Simulation summary

harmonic transition-state theory on optB88-vdW//rev-vdW-DF2 run on (CH3)3CNH2(ad) → CH3C(CH2)(CH3)NH2(ad) + H(ad) on Cp/Mo(110) (Cp precoverage 2.3 × 10¹⁴ cm⁻²), simulation cell of 1.75 nm² in the surface plane (remark: the same calculation in rev-vdW-DF2 missed its lab check on clean surfaces' barriers; any barrier to entering the layer is left out; may be too fast, as any rise to the separated fragments isn't counted) finished: log10 of the reaction probability per collision from the gas (300 °C, if the layer doesn't block it) = -1.5
LDA run on Pca2₁ HfO2 with Mg on 3.12% and W on 3.12% of the cation sites, relaxed lattice parameters and positions (zero stress), one Hf30MgWO64 SQS, no configurational averaging (remark: not checked against measurements) finished: lattice constant a = 5.176 Å, lattice constant b = 4.969 Å, lattice constant c = 4.993 Å
RPBE ΔSCF on r2SCAN+rVV10 geometries run on Ta(110) (clean surface), C atom (in C14H17Ru; bonded to H, 2 C and Ru; one of 4 alike) of reacted Ru(EtCp)2 (split into C14H17Ru (on Ta) and H (on Ta)), θ = 0.81 nm⁻² (remark: not checked against measurements; other products may be lower; a charge-transfer final state, so the main line may lie higher) finished: core-level C 1s binding-energy shift (relative to C bonded to H, 2 C and Ru in gaseous Ru(EtCp)2, a mean over 8 such atoms, after adding the adsorbate-free surface's work function) = -0.55 eV
LC-ωPBE-D3(BJ)/SMD//B3LYP-D4 run on cleavage of the Ti–O bond by aqueous HF2⁻ in the Ti(OH)2F-OTi(OH)3 cluster model of TiO2, 3 extra explicit H2O, [etchant] = 1 M, incoming ligand coordinates to the metal first (remark: this method missed its lab check; the change with temperature is unreliable; the metal has fewer neighbors than in many solids, so may react far more easily than its film; the metal may hold too few waters; ωB97M-V's barriers on metals are below measured ones; forms with a further bridge, which can be much lower, were left out) finished: log10 of the Eyring rate per bond in s⁻¹ (80 °C, 1 mol/L of etchant) = 5.2
r2SCAN+rVV10 run on Sn:HfO2 in the antipolar Pbca phase, 6.25 cation% Sn, 0% biaxial strain relative to the polar phase's (001) plane, lowest-energy orientation for this phase, one Hf30Sn2O64 SQS cell finished: effective coordination number of Sn = 6.9, mean bond length of Sn = 2.127 Å, effective coordination number of Hf = 6.9, mean bond length of Hf = 2.133 Å, effective coordination number of O = 3.5, mean bond length of O = 2.131 Å
r2SCAN run on amorphous In-Ga-Zn-O (In:Ga:Zn = 5:1:3), O atom (bonded to 2 In and 1 Ga; 2.89 Å from the defect) at an O vacancy with one H 3.8 Å away (charge -1; as H on metal; the missing O was bonded to 1 Ga and 2 Zn; the metals nearest to the vacant site are In at 1.6 Å, In at 1.8 Å, Zn at 1.9 Å, Zn at 3.5 Å and In at 3.6 Å) (remark: such values missed their lab check; a learned potential made the glass; it may ionize in a larger cell; metals trap two of the electrons, and in HSE06 such forms are almost never as stable as charge +1) finished: quadrupole coupling C_Q of ¹⁷O = -3.37 MHz, field-gradient asymmetry η = 0.86
RPBE run on single Pt adatom at a type-A step edge (square microfacet) of Ni(111) finished: energy at the step's foot relative to the terrace = -0.981 eV
HSE06 on r2SCAN geometries run on amorphous In-Ga oxide (In:Ga = 2:1), In atom (bonded to 6 O at 2.10 to 2.26 Å), defect-free, quenched sample 4 (remark: such values missed their lab check, which had only other elements; a learned potential made the glass) finished: quadrupole coupling C_Q of ¹¹⁵In = -168 MHz